{"compound": "NaYCoCl6", "space_group": "P-31c, #163", "method": "r²SCAN+U+rVV10", "E(VB) − E(VB−1) in the spin channel of the valence-band maximum [eV]": 0.00}
{"compound": "LuCmSe3", "space_group": "Cmcm", "method": "r²SCAN+rVV10", "E(VB) − E(VB−1) in the spin channel of the valence-band maximum [eV]": 0.24}
{"compound": "MnSe3O9", "space_group": "Cc, #9", "method": "r²SCAN+U", "E(VB) − E(VB−1) in the spin channel of the valence-band maximum [eV]": 0.03}
{"compound": "CsFeCl3·2H2O", "space_group": "Pcca, #54", "method": "r²SCAN+U", "E(VB) − E(VB−1) in the spin channel of the valence-band maximum [eV]": 0.00}